Computed values

| Compound | Space group | System | Functional | Remark | Result |
|---|---|---|---|---|---|
| bare Cu(111) | - | ordered monolayer of the phosphonic acid C2H7O3P (R-PO(OH)2 → RPO3H* + ½ H2, R = ethyl), 3.64 molecules per nm², 1 per cell | optB88-vdW on rev-vdW-DF2 geometries | not checked against measurements | energy change per molecule on reaction of the gas with the uncoated surface (negative if energy is released) -1.58 eV |
| nitrogen-on-oxygen substitutional defect in InGaZnO₄ (amorphous, low density, 4.75 g/cm³) | - | at an O site originally bonded to Ga at 1.82 Å, In at 2.15 Å, In at 2.16 Å | HSE06 (relaxed in HSE06) | a learned potential made the glass; not checked against measurements, and a related check on crystals missed; one site in one model | reaction energy E_r for occupying the vacant O site from ½N₂ (charge state going from 0 to -1, electron chemical potential at the CBM, negative if downhill) 0.07 eV; reaction energy E_r for occupying the vacant O site from ½N₂ (charge state going from +2 to -1, electron chemical potential at the CBM, negative if downhill) -0.51 eV |
| molybdenum–rhenium neutral-atom pair in isolation | - | lowest electronic state found, head-on collision, by centre-of-mass energy | scalar-relativistic PBE0 | not checked against measurements | minimum interatomic separation R_min in a collision at 300 eV 0.941 angstrom; minimum interatomic separation R_min in a collision at 1000 eV 0.714 angstrom; minimum interatomic separation R_min in a collision at 3000 eV 0.525 angstrom |
| reaction Ru(MeCp)2* → Ru(MeCp)* + (MeCp)* on Ru(0001) | - | - | optB88-vdW//rev-vdW-DF2 | the same calculation in rev-vdW-DF2 missed its lab check; the saddle is mainly another motion than the bond's breaking | activation energy (E_a) relative to the adsorbed reactant state 1.27 eV; saddle-point energy with respect to the gaseous reactant 0.00 eV |
| F⁻-induced Al–O bond scission in the Al₂O₃ model cluster Al(OH)F(H₂O)-OAl(OH)₂(H₂O) in water | - | 3 further explicit waters, etchant at 1 mol/L, a path on which the metal first binds the new group | PBE0-D3(BJ)/SMD//B3LYP-D4 | this method missed its lab check; includes the metal's uptake of water; the metal may hold too few waters; forms with a further bridge, which can be much lower, were left out | Gibbs free energy of the reactant complex relative to the separated reactants at 25 °C -10.1 kJ/mol; ΔG at 25 °C from the separated reactants to the first transition state (Al–F bond formation with hydrogen transfer) 3.5 kJ/mol; relative Gibbs energy ΔG of the intermediate (bond uncleaved, incoming non-water group bound to the metal, 25 °C, separated reactants as zero) -43.0 kJ/mol; ΔG_TS2 relative to the free reactants (Al-O breaking, T = 25 °C) -14.8 kJ/mol; Gibbs energy ΔG of the post-reactive complex relative to the reactants at infinite separation (25 °C) -30.8 kJ/mol |
| aqueous-phase Zn–O bond scission by H₃PO₄ in the Zn(OH)(H₂O)₂–OGa(OH)₂(H₂O) cluster model of In-, Ga-, Zn- or Sn-based oxides (IGZO, ITO, etc.) | - | 3 further explicit waters, etchant at 1 mol/L, a path on which the metal first binds the new group | ωB97M-V/SMD//B3LYP-D4 | this method missed its lab check; the metal has fewer neighbors than in many solids, so may react far more easily than its film; the metal may hold too few waters; ωB97M-V's barriers on metals are below measured ones; forms with a further bridge, which can be much lower, were left out | gas-phase electronic contribution to the activation free energy at 25 °C 36.4 kJ/mol; continuum solvation component of the Gibbs free energy barrier at 25 °C -9.6 kJ/mol; ZPE part of the Gibbs barrier (25 °C) -6.6 kJ/mol; thermal enthalpy term in the activation free energy at 25 °C -1.6 kJ/mol; entropic barrier −TΔS‡ at 25 °C 1.3 kJ/mol |
| strontium–cadmium neutral-atom pair in isolation | - | lowest electronic state found, relative to the separate atoms | scalar-relativistic CCSD(T) | not checked against measurements | interatomic potential energy U(r) at r = 0.45 Å 3664.9 eV; interatomic potential energy U(r) at r = 0.5 Å 2664.5 eV; interatomic potential energy U(r) at r = 0.6 Å 1526.3 eV; interatomic potential energy U(r) at r = 0.7 Å 922.3 eV; interatomic potential energy U(r) at r = 0.8 Å 558.7 eV; interatomic potential energy U(r) at r = 0.9 Å 340.7 eV |
| cyclo[CH(SiCl3)CHCHCHCH] adsorbed on Si-terminated C49-TiSi2(021) (axes a < c < b) | - | - | r2SCAN+rVV10//rev-vdW-DF2 | the same calculation in rev-vdW-DF2 missed its lab check on binding energies | Gibbs free energy change on adsorption (harmonic) at 200 °C and 10 Pa 0.14 eV; Gibbs free energy change on adsorption (harmonic) at 300 °C and 10 Pa 0.45 eV; Gibbs free energy change on adsorption (harmonic) at 400 °C and 10 Pa 0.75 eV |
| α-AlF3(01-12) at its sixfold site | - | ligand transfer F* + AlCl(CH3)2 → CH3* + AlFCl(CH3), which hands CH3 to a top Al atom (originally bonded to 6 F), 1.92 nm² cell | r2SCAN+rVV10 | the saddle may be that of another motion | Bader atomic charge of the reacting fluorine atom in the transition-state structure -0.92 e; Bader atomic charge of the reacting carbon atom in the transition-state structure -0.75 e |
| reaction Ta(N(CH3)2)4* → Ta(N(CH3)2)3* + N(CH3)2* on N-terminated ε-TaN(10-11) | - | - | r2SCAN+rVV10//rev-vdW-DF2 | the same calculation in rev-vdW-DF2 missed its lab check | activation energy (E_a) relative to the adsorbed reactant state 0.03 eV |
| the gas-phase ion-pair formation e⁻ + SnOF2 → SnF2⁺ + O⁻ + e⁻ | - | - | CCSD(T)//ωB97X-D3(BJ) | not checked against measurements | reaction threshold energy from thermochemistry at 0 K 11.78 eV |
| TiN(111)–orthorhombic Hf₀.₅Zr₀.₅O₂–TiN(111) sandwich structure with its oxygen content raised by 5.6 atoms/nm² | - | N atom (bonded to 5 Ti at 2.00 to 2.15 Å; 2.1 Å from the defect's centre; 1.1 Å into the electrode from the electrode's outer plane that the polarization points towards) (the lower in binding energy of 2 such) at a Ti vacancy (in the electrode's outer plane that the polarization points towards) in a stack | PBEsol ΔSCF on r2SCAN geometries | atoms' shifts narrowly missed their lab check; one small model of the interface; the oxide has a head-to-head domain wall | N 1s core-level binding energy referenced to E_F and calibrated against one experimental peak 397.15 eV; shift in the nitrogen 1s binding energy from its average in the interior of the electrode in the structure without the defect -0.09 eV; N 1s core-level shift in the initial-state approximation, relative to the average for atoms inside the electrode in the absence of the defect -0.13 eV; N 1s BE shift due to core-hole screening, relative to the mean line inside the electrode with the defect absent 0.04 eV |
| gas-phase DI channel e⁻ + GeBr₄ → 2e⁻ + GeBr₃⁺ + Br | - | - | ωB97M-V//ωB97X-D3(BJ) | not checked against measurements | reaction threshold energy from thermochemistry at 0 K 11.10 eV |
| Si dangling bond (backed by two Ge and one Si) with added H near the interface of HfO2/SiO2 on Si0.75Ge0.25(001) strained to Si | - | 0.6 Å into the Si0.75Ge0.25 from interface 4, the lower (001) face of Si0.75Ge0.25 against SiO2 | HISS | one site in one model; shallow levels aren't counted; a lower structure may be missing | thermodynamically stable charge state for all Fermi levels in the Si₀.₇₅Ge₀.₂₅ gap 0.00 e |
| Nb4N3 | I4/mmm | Nb migration by the vacancy mechanism, self-diffusion | DFT-r2SCAN | not checked against measurements; activation energies built on it missed their lab check | migration energy in the (001) plane 3.21 eV; upper bound on the migration barrier for three-dimensional diffusion 4.25 eV |
| HNMe2 adsorbed on GaN(0001), with OH on three in four of the top Ga atoms and H2O on the rest | - | coverage 0.95 per nm², reacted: C2H8N (with H from the surface, unbound) | r2SCAN+rVV10 | not checked against measurements; the slab has an unscreened polarization field; the surface is metastable, as it has a lower form; other products may be lower | reaction energy for chemisorption from the gas, with reaction at the surface (negative = exothermic) -1.20 eV |
| SiH₂Cl₂(a) → SiHCl₂(a) + H(a) on CoSi(100)-Co/Si | - | - | harmonic transition-state theory on RPBE//rev-vdW-DF2 | it probably has a faster way to split | log10 of the forward rate coefficient in s⁻¹ at 200 °C 10.4; log10 of the forward rate coefficient in s⁻¹ at 300 °C 10.9; log10 of the forward rate coefficient in s⁻¹ at 400 °C 11.3; log₁₀(k_−1/s⁻¹), reverse step, per site with θ = 1 for each reacting adsorbate, T = 300 °C 10.9; base-10 logarithm of the reactive sticking coefficient at 300 °C -0.3 |
| initially bare Pt(111), after adsorbing 7.5 Cl per nm² | - | removal of one surface atom as PtCl2(g), 0.80 nm² cell | rev-vdW-DF2//r2SCAN+rVV10 | not checked against measurements; an upper bound | energy required for removal at the least strongly held site found, any ligands being taken from the surface 3.68 eV |
| amorphous In-Ga-Zn oxide (In:Ga:Zn = 5:1:6) | - | In atom (bonded to 5 O; 3.61 Å from the defect) at an O vacancy holding one H (charge +1; as H on metal; the missing O was bonded to 1 In and 3 Zn; nearest metals Zn at 1.8 Å, In at 2.1 Å, Zn at 2.4 Å, Zn at 2.4 Å and In at 3.6 Å) | DFT-r2SCAN | such values missed their lab check, which had only other elements; a learned potential made the glass | ¹¹⁵In nuclear quadrupole coupling constant (C_Q) -85 MHz; η_Q 0.47 |
| H₂S/r-TiO₂(110) (clean) | - | coverage 0.87 per nm², intact | r2SCAN+rVV10 | not checked against measurements; depends on the slab's thickness | adsorption energy, negative when adsorption is favourable -0.82 eV |
| surface-bound Pt(CH₂CHCH) on PtSi (011) in the b < a < c axis setting, Si-terminated | - | - | RPBE//rev-vdW-DF2 | the same calculation in rev-vdW-DF2 missed its lab check | energy of formation from Pt(s), CH₄(g) and H₂(g) 3.24 eV |
| perovskite CaTiO₃:Mg,La (1 Mg_Ti + 2 La_Ca per 8 f.u.) | - | lowest arrangement found, stress-free, space group P1, pseudocubic axes a ≤ b ≤ c | DFT-PBEsol | not checked against measurements; the perovskite cell's tilts and polarity may come from its cation order; functionals disagree on how polar it is; the cell is polar, so this may be a frozen ferroelectric's response; includes local shifts around the defects | ionic polarisation using formal charges 8.7 μC/cm2 |
| In₀.₅Ga₀.₅P(001)-2×2:H | - | reaction SiH4(g) + H* → SiH3* + H2(g) (exchange with a surface group; the molecule's H atom bonds to the surface group's H atom, and the rest of the molecule stays on the surface) at a surface P atom, one H on each dimer, 1.28 nm² cell | rev-vdW-DF2//r2SCAN+rVV10 | not checked against measurements; one random arrangement of the alloy | activation energy from the adsorbed state 1.63 eV; E_TS relative to separated reactants 1.37 eV; activation energy of the reverse reaction starting from the adsorbed products 1.35 eV; effective energy barrier including the desorption step (largest climb from any state to any later state) 1.63 eV |
| slab model of the orthorhombic Pca21 Hf₀.₅Zr₀.₅O₂ (011) surface (free-standing, 8 cation layers) | - | polar axis c, Hf and Zr in alternate planes, with 3 HCl taken up on each face per 37 Å² cell | r2SCAN+rVV10 | not checked against measurements; it may have no barrier to the lower form; only metastable | mean bond length of Cl bound to 1 cation (at the polarization's positive face) 2.42 Å; mean Bader charge of Cl bound to 1 cation (at the polarization's positive face) -0.65 e; average metal–chlorine bond distance for Cl bonded to 2 cations at the positively poled surface 2.65 angstrom; mean net Bader charge of Cl coordinated to 2 metal atoms at the positive polar face -0.70 e; average metal–oxygen bond distance for O bonded to 3 cations at the positively poled surface 2.07 angstrom; mean net Bader charge of O coordinated to 3 metal atoms at the positive polar face -1.29 e |